Computed values

Formula  Space group  Case  Theory  Result
Co3NiSi8  P4/mmm, No. 123  Bi_Si (next to 2 Co and 2 Ni), 1 of 32 replaced  DFT-HSE06  substitution energy E_sub 3.26 eV
ZnInNO  Pmc2_1, No. 26  (010) surface, 17.4 Å thick layer  optB88-vdW  ionization energy 5.65 eV
KMnCl3  P-1, No. 2  neutral V_Cl (site 3 of 3), supercell size: 30 atoms  DFT-PBEsol  calculated width of the largest electronic gap close to E_F 1.665 eV; calculated E_gap (HOMO-LUMO) 0.049 eV
FeRhNi2  I4/mmm, No. 139  (100) surface, 3.6 Å thick layer  DFT-HSE06  calculated bandgap energy 0.00 eV